[GGA-PBEsol] SnSiO4 (I41md): mh* (harmonic average over directions) = 1.372 m₀
[GGA-PBEsol] Zn5SSe2Te2 (R3m): mh* (harmonic average over directions) = 0.213 m₀
[DFT-LDA] In2Ga4As3P3 (Cm): mh* (harmonic average over directions) = 0.104 m₀
[GGA-PBE] Nb2AsPO10 (P-4m2) (remark: doubtful): mh* (harmonic average over directions) = 2.232 m₀
[DFT-LDA] MgSiAsP (I2_12_12_1): mh* (harmonic average over directions) = 0.275 m₀
[revPBE] BaPbZr2O6 (P4/mmm) (remark: doubtful): mh* (harmonic average over directions) = 1.727 m₀
[GGA-PBE] YSc3Al2N6 (C2): mh* (harmonic average over directions) = 0.398 m₀, highest Γ-point phonon frequency of the simulation cell = 659.9 cm^-1
[GGA-PBE] YInAl6O12 (P1) (remark: doubtful): mh* (harmonic average over directions) = 3.464 m₀